Simulation summary

compound, space group, theory, calculated lowest direct band-gap energy E_dir [eV], m_h* (harmonic average over directions) [mₑ]
YRhH6, No. 166, HSE06, 2.959, 0.255